{"compound": "ScPdGa", "space_group": "P6̄m2, No. 187", "method": "SevenNet-l3i5 (machine-learned potential)", "formation energy [eV/atom]": -0.8}
{"compound": "BaSrIrMg", "space_group": "R3m, No. 160", "system": "biaxially strained by +2.4% in the (0001) plane", "method": "r²SCAN", "density of states within about 0.2 eV of the Fermi level [states/eV per atom]": 0.739, "mean Fermi velocity [10⁵ m/s]": 3.641, "energy relative to the unstrained cell [meV/atom]": 9.923, "mean in-plane stress, positive in tension [GPa]": 1.738}
{"compound": "GeSiC₂", "space_group": "R3m, No. 160", "method": "rev-vdW-DF2", "volume [Å³/atom]": 12}
{"compound": "PdPt₆", "space_group": "R3̄m, No. 166", "method": "PET-OMat-S (machine-learned potential)", "lowest optical phonon at the zone centre (negative if imaginary) [cm⁻¹]": 61.23}
{"compound": "Pb2CdZnSe4", "space_group": "Pm", "method": "LAK", "calculated band gap [eV]": 1.5}
{"compound": "Ti₂MnIr₂PdAl₂", "space_group": "P4̄m2, No. 115", "system": "biaxially strained by +2.4% in the (001) plane", "method": "r²SCAN+rVV10", "density of states within about 0.2 eV of the Fermi level [states/eV per atom]": 0.324}
{"compound": "BaScSiF", "space_group": "P4/nmm, No. 129", "method": "r²SCAN", "elastic constant C33 [GPa]": 48.89, "elastic constant C44 [GPa]": 21.83, "Poisson's ratio (Hill average)": 0.271, "longitudinal speed of sound in a polycrystal [km/s]": 4.466, "transverse speed of sound in a polycrystal [km/s]": 2.503, "elastic Debye temperature [K]": 283.1}
{"compound": "Mg₂ZrMnN₄", "space_group": "P2/m, No. 10", "method": "r²SCAN", "hole mass (harmonic mean over directions) [m_e]": 0.552, "largest spin moment on one atom [μB]": 2.968}
{"compound": "Ge₄TeF₆", "space_group": "R3, No. 146", "method": "rev-vdW-DF2", "electron effective mass [m_e]": 0.90}
{"compound": "YO2", "space_group": "I41/amd", "method": "GGA-PBEsol", "density of states within about 0.2 eV of the Fermi level [states/eV per atom]": 2.051, "energy relative to the C2/m structure [meV/atom]": 553.1}
{"compound": "MoZr₂Se₃Te₃", "space_group": "P3m1, No. 156", "method": "SevenNet-l3i5 (machine-learned potential)", "remark": "doubtful: it includes the strain energy of another functional's geometry", "formation energy [eV/atom]": -0.9}
{"compound": "Zr2TiCu3", "space_group": "P4/mmm", "method": "HSEsol", "volume [Å³/atom]": 16}
{"compound": "Ni₂Pd₂SbAs", "space_group": "P4mm, No. 99", "method": "SevenNet-l3i5 (machine-learned potential)", "remark": "without LO-TO splitting", "highest zone-center phonon [cm-1]": 216}
{"compound": "La₂Rh₃Al", "space_group": "R3̄m, No. 166", "method": "GGA-PBEsol", "lattice constant a [Å]": 5.722, "lattice constant c [Å]": 11.78, "density [g/cm³]": 9.150, "mean distance to the nearest neighbour [Å]": 2.670}
{"compound": "C₂₈H₁₂F₄N₄O₂S₂", "space_group": "P1̄, No. 2", "system": "at p = 3 GPa", "method": "HSE06+D3", "remark": "doubtful", "electron effective mass [m_e]": 1.41}
{"compound": "CaMnSb₂", "space_group": "P4/nmm, No. 129", "method": "GGA-PBEsol", "largest spin moment on one atom [μB]": 3.440}